DFT results

DFT (PBEsol) predicts that rhombohedral AlB2GaN4 in No. 160 (9 GPa) has a lowest optical phonon at the zone centre (negative if imaginary) of 114.9 cm⁻¹, a mean lattice thermal conductivity at 300 K of 49.88 W/(m K), a lattice thermal conductivity across the c axis at 300 K of 62.26 W/(m K) and a mean lattice thermal conductivity at 300 K with a single isotope of each element of 52.60 W/(m K).

r2SCAN meta-GGA predicts that tetragonal CaGaSiZn2 in No. 107 (lattice parameters set to SrZn2GaSi values) has a lowest optical phonon at the zone centre (negative if imaginary) of 73.03 cm⁻¹.

rVV10 predicts that cubic NO2 in Im-3 has a lowest optical phonon at the zone centre (negative if imaginary) of 56.25 cm⁻¹.

DFT (PBEsol) predicts that orthorhombic Cs2P2Si in No. 72 has a lowest optical phonon at the zone centre (negative if imaginary) of 38.82 cm⁻¹, a mean electronic relative permittivity of 5.854 and a long-wavelength refractive index (mean over directions) of 2.420.

MACE-MPA-0 (machine-learned potential) gives tetragonal AuBaIn5 in No. 123 a lowest optical phonon at the zone centre (negative if imaginary) of 27.24 cm⁻¹.

PET-OMat-S (machine-learned potential) gives monoclinic Ag2In2SSe3 in No. 6 (+2% [010] uniaxial strain, lateral dimensions fixed) a lowest optical phonon at the zone centre (negative if imaginary) of 24.10 cm⁻¹.

BLYP predicts that Sr2ZnO2Cl2 in I4/mmm has a lowest optical phonon at the zone centre (negative if imaginary) of 83.31 cm⁻¹.

PET-OMAD-S (machine-learned potential) gives tetragonal As2SiSn in No. 122 a lowest optical phonon at the zone centre (negative if imaginary) of 34.21 cm⁻¹.